Computed values

1. bare β-Mo2N(001), recoil ejection of Mo from the surface, Mo recoil perpendicular to and away from the surface, site 0.43 Å below the outermost atom, 2 Mo–N surface bonds, cell area 1.44 nm², 0 K: r2SCAN molecular dynamics (remark: not checked against measurements) estimated residual outward kinetic energy of Mo after escape, for a recoil energy of 7.835 eV 0.35 eV, estimated residual outward kinetic energy of Mo after escape, for a recoil energy of 10.93 eV 3.31 eV
2. pristine Mo(110) after an uptake of 3.6 F atoms nm⁻², recoil ejection of Mo from the surface, Mo given momentum along the outward surface normal, 10 Mo-Mo and 1 Mo-F bonds to the rest of the surface, Δz = 1.43 Å below the highest atom, 0.84 nm² cell, 0 K: r2SCAN molecular dynamics (remark: not checked against measurements) estimated residual outward kinetic energy of Mo after escape, for a recoil energy of 8.331 eV 0.21 eV, estimated residual outward kinetic energy of Mo after escape, for a recoil energy of 8.789 eV 0.64 eV, estimated residual outward kinetic energy of Mo after escape, for a recoil energy of 10.35 eV 2.16 eV